Within ωB97X-D3(BJ), the gas-phase abstraction Co(acac)2 + CH3 → Co(CH3C(O)CHC(CH2)O)(acac) + CH4 (acac: acetylacetonate) is found to have an activation entropy at 298 K and 1 bar (from separated reactants, quintet path) of -122.0 J/(mol K) and a zero-point contribution to the activation enthalpy (from separated reactants, quintet path) of -2.4 kJ/mol.
The band of the antisymmetric Hf-O stretch of OH bonded to two Hf (mixed with the Hf-O stretch of O bonded to two Hf; the lower in wavenumber of 2 such; 2 modes per cell) at the reacting site after the step O-HfCl3* + H2O → O-HfCl2(OH)* + HCl (earlier: HfCl4 binds at O-H and loses Cl as HCl) on a-HfO₂ surface at a coverage of 6.7 OH/nm² (simulation cell of 1.2 nm²) was studied in DFT (PBEsol) (remark: not checked against measurements; one small patch, and a learned potential made the glass; the product may have lower forms; less sure, as it couples to atoms that were held), where its infrared intensity I⊥ (per cell, field perpendicular to the surface plane) equals 2.5 km/mol.
A Ge_V center in V₂N (P3̄1m, no. 162) was studied in r2SCAN meta-GGA (remark: not checked against measurements), where its heat of solution of germanium (references: bulk Ge and bulk V) equals 3.69 eV.
Bi on Zn's site in MgZn3Se4 (P-43m) (an ordered alloy) was studied in HSE06 hybrid DFT (remark: spin-orbit coupling matters here, and is left out; a lower state may be missing; the host's gap may be too narrow), where its (0/+1) CTL above the VBM equals 2.17 eV and its (0/+1) CTL below the CBM equals 0.47 eV.
Within RPBE on r2SCAN geometries, an extra Pt atom in amorphous Ta75Si25 (relaxed from the largest voids, mean over sites) (remark: not checked against measurements; a learned potential made the glass) is found to have a heat of solution relative to bulk Pt of -0.08 eV.
SiF2I adsorbed on Mo/Si-terminated tetragonal MoSi2(110) was studied in rev-vdW-DF2, where its smallest bond length between Si of the adsorbate and Mo of the surface equals 2.47 Å, its smallest bond length between I of the adsorbate and Mo of the surface equals 2.88 Å, its longest F-Si bond length in the adsorbate equals 1.62 Å and its Si–I bond length in the adsorbate equals 2.90 Å.
Within LDA + Landauer transport, Mn substituting for Ti at the (101) twin boundary in C54 TiSi₂ (areal solute density 2.49 atoms/nm², lattice parameters ordered a < b < c) (remark: the same calculation in r2SCAN missed its lab check on pure metals' clean boundaries; what a magnetic solute adds depends strongly on the functional; the functionals differ on the solute's moment; may not be converged; its magnetic state is unsure) is found to have a spin-up areal resistance of 4.52 fΩ m² and a specific resistance of the spin-down channel of 3.92 fΩ m².
Within r2SCAN with HSE06 band edges, a Ru_Sc center in cubic Sc₂O₃ (Wyckoff 8a site, 6-fold coordinated by O, mean neighbour distance 2.12 Å) is found to have a zero-phonon line energy E_ZPL for capture of a hole by the defect with charge 0 of 2.91 eV, an E_rel (h⁺ capture at q = 0) of 0.82 eV, a ⟨ħω⟩ (h⁺ capture, initial q = 0) of 74 meV, a Huang–Rhys factor (lower bound) for hole capture in the 0 charge state of 11.2, a classical activation energy for non-radiative capture of a hole by the defect with charge 0 of 1.33 eV and a spectral width of the emission at T = 300 K (h⁺ capture, initial q = 0) of 0.61 eV.
a single Ir-for-Si substitution 1.6 Å under the mixed Ni–Si termination of NiSi(010) (lattice constants ordered b < a < c) was studied in r2SCAN+rVV10 on rescaled rev-vdW-DF2 geometries (remark: the same calculation in rev-vdW-DF2 missed its lab check on pure metals; a host atom moved far off its site; metastable, as a structure with a displaced host atom lies lower), where its substitutional energy of Ir at the Si site (μ_Ir and μ_Si from the pure solids) equals 0.86 eV and its impurity segregation energy, E(this site) − E(same site type 5.0 Å deep) equals -1.61 eV.
Within binary-encounter-Bethe (BEB) theory on G0W0 levels//ωB97X-D3(BJ), gaseous SnFCl2 (name: dichlorofluorotin) (remark: not checked against measurements) is found to have a 12 eV total electron ionisation (EI) cross-section of 0.123 Å², a 15 eV total electron ionisation (EI) cross-section of 1.32 Å², a 20 eV total electron ionisation (EI) cross-section of 4.01 Å², a 30 eV total electron ionisation (EI) cross-section of 7.64 Å², a 50 eV total electron ionisation (EI) cross-section of 10.6 Å² and a 70 eV total electron ionisation (EI) cross-section of 11.2 Å².
the entrance-channel complex of the gas-phase Nb(CH₃)₃Cl₂ + CH₃OH → Nb(CH₃O)(CH₃)₂Cl₂ + CH₄ protolysis (in the singlet electronic state) was studied in ωB97M-V//ωB97X-D3(BJ) (remark: not checked against measurements), where its relative enthalpy at 298 K (vs. separated reactants) equals -29.1 kJ mol⁻¹.
the gas-phase silylation Hf(N(CH3)2)3Cp + Si2H6 → Hf(N(CH3)2)2(SiH3)Cp + SiH3N(CH3)2 was studied in transition-state theory with Eckart tunneling on ωB97M-V//ωB97X-D3(BJ) (remark: not checked against measurements), where its log10 per-collision reaction probability (HPL, 100 °C) equals -19.2, its log10 per-collision reaction probability (HPL, 200 °C) equals -16.8, its log10 per-collision reaction probability (HPL, 300 °C) equals -15.2 and its log10 per-collision reaction probability (HPL, 400 °C) equals -14.1.
Within HSE06 on r2SCAN geometries, a Zn atom (bonded to 4 O; to 5 O without the defect; 2.55 Å from the defect) at interstitial H (charge -1; as a hydroxyl; nearest metals Zn at 2.5 Å, Zn at 2.5 Å, Zn at 2.6 Å, Zn at 2.7 Å and In at 2.9 Å) in amorphous In-Zn mixed oxide with a molar In-to-Zn ratio of 1:5 (remark: such values missed their lab check; a learned potential made the glass; it may ionize in a larger cell; metals trap two of the electrons, and in HSE06 such forms are almost never as stable as charge +1; includes a lasting rearrangement of the glass) is found to have a C_Q (e²qQ/h) of ⁶⁷Zn of 34.2 MHz.
Within HISS, vacant Ga site near the interface of pseudomorphic Al₀.₂₅Ga₀.₇₅N on GaN(0001) (depth 4.2 Å in Al₀.₂₅Ga₀.₇₅N from interface 1, GaN Ga-face (0001) contacting Al₀.₂₅Ga₀.₇₅N, bonded to 4 N) (remark: one site in one model; the same calculation in HSE06 missed its lab check) is found to have a (0/-1) charge transition level above the VBM of GaN of 1.69 eV, a (-1/-2) charge transition level above the VBM of GaN of 2.20 eV and a (-2/-3) charge transition level above the VBM of GaN of 2.67 eV.
A Si atom (bonded to 4 C at 1.85 to 1.90 Å; 3.6 Å from the defect's centre; 5.8 Å into the 4H-SiC from the interface at the Si face (0001) of 4H-SiC) at interstitial H (charge -1; 7.0 Å into the 4H-SiC from the interface at the C face (000-1) of 4H-SiC) in a stack of SiO2 on the polar faces of 4H-SiC (model 3) was studied in PBEsol ΔSCF on HSE06 geometries (remark: atoms' shifts narrowly missed their lab check; one small model of the interface; the frozen core made Si's shifts 12% too large in test molecules), where its Si 2p BE shift (reference: mean peak position inside defect-free 4H-SiC) equals -0.40 eV, its Si 2p binding energy shift due to initial-state effects, relative to the line averaged over the 4H-SiC interior before the defect is introduced equals -0.40 eV and its core-hole relaxation contribution to the Si 2p chemical shift vs. the defect-free 4H-SiC interior average equals 0.00 eV.
Within r2SCAN meta-GGA, an O atom (bonded to 2 In and 1 Ga; 3.01 Å from the defect) at an O vacancy holding one H (charge +1; as H on metal; the missing O was bonded to 3 In and 1 Zn; nearest metals In at 2.2 Å, In at 2.3 Å, Zn at 2.5 Å, In at 2.6 Å and Ga at 3.3 Å) in amorphous In-Ga-Zn-O (In:Ga:Zn = 4:1:1) (remark: such values missed their lab check; a learned potential made the glass) is found to have a ¹⁷O QCC (C_Q) of 4.90 MHz and a quadrupolar asymmetry parameter ηQ of 0.26.
Within r2SCAN-D4//ωB97X-D3(BJ), the gas-phase ligand exchange SiH2ClCH3 + AlH3 → SiH3Cl + AlH2(CH3) (remark: not checked against measurements) is found to have a ΔrH(298 K) of 6.5 kJ mol⁻¹.
Within transition-state theory with Eckart tunneling on r2SCAN-D4//ωB97X-D3(BJ), the protolysis of Rh(EtCp)(CO)2 with HCl in the gas phase, yielding RhCl(CO)₂ + EtCpH (EtCpH: 1-ethylcyclopentadiene) (remark: the same calculation in ωB97M-V missed its lab check on rates) is found to have a log10 of the bimolecular rate constant in cm³/(molecule·s) at 100 °C (high-pressure limit) of -24.9, a log10 of the bimolecular rate constant in cm³/(molecule·s) at 200 °C (high-pressure limit) of -22.5, a log10 of the bimolecular rate constant in cm³/(molecule·s) at 300 °C (high-pressure limit) of -20.9 and a log10 of the bimolecular rate constant in cm³/(molecule·s) at 400 °C (high-pressure limit) of -19.8.
NF₃ on W(110) with one threefold-hollow O per two surface W atoms in a (2×1) arrangement (not dissociated, surface concentration 0.88E14 cm-2) was studied in vdW-DF2 (remark: not checked against measurements; at best metastable, as a reacted form is lower in r2SCAN+rVV10), where its adsorption energy (negative if bound) equals -0.19 eV.
Within LAK ΔSCF on r2SCAN geometries, a Ga atom (with a share of the trapped electrons; neighbours O at 1.87, 1.90 and 1.96 Å; nearest metal Zn at 2.71 Å; 2.79 Å from the defect) at interstitial H (charge -1; as a hydroxyl; nearest metals Zn at 2.3 Å, Ga at 2.4 Å, Ga at 2.5 Å, Ga at 2.7 Å and Ga at 2.8 Å) in amorphous Ga-Zn oxide (Ga:Zn = 2:1) (remark: not checked against measurements; a learned potential made the glass; metals trap two of the electrons; includes a lasting rearrangement of the glass; without the cell's charged background, about 0.2 eV higher per unit of positive charge) is found to have a Ga 2p XPS binding energy shift vs. the mean over Ga atoms in the defect-free film of -0.24 eV.
Within r2SCAN+rVV10, hexagonal La₂O₃(0001), initially bare, with 1.7 O per nm² each replaced by 2 Br (cell area 1.20 nm²) is found to have an average Bader charge on added Br atoms coordinated to 3 La of -0.73 e and a mean bonded Br-La interatomic distance, added Br attached to 3 La of 3.129 Å.
single Sc atom on free-standing ML h-BN with an N-rich 5-7 tilt grain boundary (N-N bonds, misorientation 21.8°) was studied in r2SCAN+rVV10 (remark: not checked against measurements; the highest hop lies on one face, not in the crossing), where its penetration barrier through the sheet from the most stable site equals 3.52 eV.
gaseous WF5(NHtBu) (name: (tert-butylamido)pentafluorotungsten) was studied in binary-encounter-Bethe (BEB) theory on G0W0 levels//ωB97X-D3(BJ) (remark: not checked against measurements), where its total electron-impact ionization cross section at the peak equals 22.7 Å² and its electron kinetic energy at the ionisation cross-section peak (E_peak) equals 94 eV.
germanium at the (112̄1)[11̄00] symmetric tilt grain boundary in hcp ruthenium (one solute per 0.84 nm² of boundary area) was studied in DFT (PBEsol) (remark: only its sign in r2SCAN was checked against measurements), where its Rice-Wang change in work of separation per solute atom, solute at its most stable site on either fracture surface (negative if embrittling) equals -1.87 eV.